Calculated properties

dication [Sn(NH3)(H2O)4]²⁺ in water, roughly square pyramidal, singlet by B3LYP-D4/C-PCM with no outer waters => largest harmonic vibrational wave number ν̃ 3824 1/cm
[TeOCl(OH)2(H2O)]⁻(aq), five-coordinate, distorted square pyramid, S = 0 by B3LYP-D4/C-PCM with no outer waters => largest harmonic vibrational wave number ν̃ 3837 1/cm
uncharged aqueous species [Ce(H3SiO4)2(OH)(H2O)4], distorted capped trigonal prismatic, doublet, ligand bound by 2 O, protonated at O ×6; ligand, in any protonation state: silicate by B3LYP-D4/C-PCM with no outer waters => largest harmonic vibrational wave number ν̃ 3846 1/cm
[Ni(NH3)(H2O)5]3+ (solvent: water), S = 1/2 state in an octahedral environment by B3LYP-D4/C-PCM with no outer waters => largest harmonic vibrational wave number ν̃ 3771 1/cm
uncharged aqueous species [Sc(C6H5O7)(H2O)4], distorted pentagonal bipyramidal, singlet, ligand bound by 1 alcohol O and 2 carboxyl O, protonated at carboxyl O; ligand, in any protonation state: citrate by B3LYP-D4/C-PCM with no outer waters => largest harmonic vibrational wave number ν̃ 3834 1/cm
uncharged aqueous species [Hf(C7H3NO4)(OH)2(H2O)2], pentagonal bipyramidal, singlet, ligand bound by 2 carboxyl O and 1 ring N; ligand, in any protonation state: dipicolinate by B3LYP-D4/C-PCM with no outer waters => largest harmonic vibrational wave number ν̃ 3840 1/cm
[WO2(C6H5O)(OH)2]⁻(aq), trigonal bipyramidal, singlet, ligand bound by 1 phenolic O; ligand, in any protonation state: phenolate by B3LYP-D4/C-PCM with no outer waters => largest harmonic vibrational wave number ν̃ 3796 1/cm
[Cu(C3H4N2)2(OH)(H2O)2]+ in aqueous media, square pyramidal, doublet, ligand bound by 2 ring N, protonated at ring N ×2; ligand, in any protonation state: pyrazole by B3LYP-D4/C-PCM with no outer waters => largest harmonic vibrational wave number ν̃ 3843 1/cm
aqueous [Ce(C3H2O4)2(H2O)4]⁻, square antiprismatic, doublet, ligand bound by 4 carboxyl O; ligand, in any protonation state: malonate by B3LYP-D4/C-PCM with no outer waters => largest harmonic vibrational wave number ν̃ 3840 1/cm
uncharged aqueous species [Zr(C6H12NO3)(OH)(H2O)], distorted octahedral, singlet, ligand bound by 3 alcohol O and 1 amine N; ligand, in any protonation state: triethanolamine by B3LYP-D4/C-PCM with no outer waters => largest harmonic vibrational wave number ν̃ 3843 1/cm
[Zn(C10H12N2O8)(OH)]³⁻(aq), distorted octahedral, singlet, ligand bound by 2 amine N and 3 carboxyl O; ligand, in any protonation state: ethylenediaminetetraacetate by B3LYP-D4/C-PCM with no outer waters => largest harmonic vibrational wave number ν̃ 3819 1/cm
[Bi(NO3)2(H2O)4]+ in aqueous media, distorted dodecahedral, singlet, ligand bound by 4 O; ligand, in any protonation state: nitrate by B3LYP-D4/C-PCM with no outer waters => largest harmonic vibrational wave number ν̃ 3806 1/cm
[Co(C3H4N2)2(OH)(H2O)3]+ in aqueous media, octahedral, quartet, ligand bound by 2 ring N, protonated at ring N ×2; ligand, in any protonation state: pyrazole by B3LYP-D4/C-PCM with no outer waters => largest harmonic vibrational wave number ν̃ 3835 1/cm
uncharged aqueous species [Ag(C2H7NO)(OH)], linear, singlet, ligand bound by 1 amine N, protonated at alcohol O; ligand, in any protonation state: ethanolamine by B3LYP-D4/C-PCM with no outer waters => largest harmonic vibrational wave number ν̃ 3800 1/cm
uncharged aqueous species [Ba(OH)2(H2O)6], distorted square antiprismatic, singlet by B3LYP-D4/C-PCM with no outer waters => largest harmonic vibrational wave number ν̃ 3845 1/cm
dication [Ga(C6H12NO4)(H2O)2]²⁺ in water, octahedral, singlet, ligand bound by 2 alcohol OH, 1 amine N and 1 carboxyl O, protonated at coordinated alcohol O ×2; ligand, in any protonation state: bicinate by B3LYP-D4/C-PCM with no outer waters => largest harmonic vibrational wave number ν̃ 3796 1/cm